Crystal	Symmetry	Functional	E_f [eV per atom]
Y₃Al₅S₁₂	No. 230	r²SCAN	-1.7
Hf₃Pd₄P₃	No. 62	r²SCAN	-1.0
LiGe	No. 88	r²SCAN	-0.3
Fe3PdP8	P2/m	r²SCAN	-0.4
Bi₂MnTiO₆	No. 6	r2SCAN+U	-2.1
Sc₂Co₅B₄	No. 69	r²SCAN	-0.5
Ba₅Ge₄	No. 12	r²SCAN	-0.7
MgRh2Ge2	I4/mmm	r²SCAN	-0.5